## Zr4Co2In4Ga (P2/m)
r²SCAN results
largest sphere-integrated spin magnetic moment: 1.07 μ_B

## NiCs4As2 (R-3m)
r²SCAN+rVV10 results
largest sphere-integrated spin magnetic moment: 1.08 μ_B

## NiTlLiF6 (P42nm)
r²SCAN+U results
largest sphere-integrated spin magnetic moment: 1.75 μ_B
energy of the lowest competing magnetic order relative to the lowest altermagnetic order: -0.9 meV per magnetic atom

## Fe2TcCl8 (C2/m)
r²SCAN+U+rVV10 results
largest sphere-integrated spin magnetic moment: 3.46 μ_B

## MnCaF5 (P21/c)
r²SCAN+U results
largest sphere-integrated spin magnetic moment: 3.26 μ_B
average spin splitting within 1 eV below the valence band maximum: 0.005 eV
average spin splitting in the lowest 1 eV of unoccupied states: 0.001 eV

## Cr4CoMgO8 (I-4m2)
r²SCAN+U results
largest sphere-integrated spin magnetic moment: 2.49 μ_B

## Na2GdYO4 (I-4m2)
r²SCAN results
largest sphere-integrated spin magnetic moment: 6.86 μ_B

## Gd4Au2O9 (Pbcn)
r²SCAN results
largest sphere-integrated spin magnetic moment: 6.86 μ_B
energy of the lowest competing magnetic order relative to the lowest altermagnetic order: -0.5 meV per magnetic atom

## CrAgCs2Cl6 double perovskite (Fm-3m)
r²SCAN+U+rVV10 results
largest sphere-integrated spin magnetic moment: 2.80 μ_B

## MnGeF6 (P21/c)
r²SCAN+U results
largest sphere-integrated spin magnetic moment: 4.29 μ_B
average spin splitting within 1 eV below the valence band maximum: 0.001 eV
average spin splitting in the lowest 1 eV of unoccupied states: 0.002 eV
energy of the lowest competing magnetic order relative to the lowest altermagnetic order: 0.0 meV per magnetic atom

## Fe-cordierite (Al4Fe2Si5O18)
r²SCAN+U results
largest sphere-integrated spin magnetic moment: 3.52 μ_B
average spin splitting within 1 eV below the valence band maximum: 0.001 eV
average spin splitting in the lowest 1 eV of unoccupied states: 0.004 eV
energy of the lowest competing magnetic order relative to the lowest altermagnetic order: 0.0 meV per magnetic atom

## AlAuMn (P63/mmc)
r²SCAN results
largest sphere-integrated spin magnetic moment: 4.01 μ_B
energy of the lowest competing magnetic order relative to the lowest altermagnetic order: -82 meV per magnetic atom

## MnZn4Te5 (Cm)
r²SCAN+rVV10 results
largest sphere-integrated spin magnetic moment: 4.33 μ_B

## K4Fe4(PO4)5 (Cc)
r²SCAN+U results
largest sphere-integrated spin magnetic moment: 3.95 μ_B
average spin splitting within 1 eV below the valence band maximum: 0.002 eV
average spin splitting in the lowest 1 eV of unoccupied states: 0.003 eV

## VFeMg6O8 (Cmmm)
r²SCAN+U results
largest sphere-integrated spin magnetic moment: 3.43 μ_B

## AlPdKF6 (P312)
r²SCAN results
largest sphere-integrated spin magnetic moment: 1.43 μ_B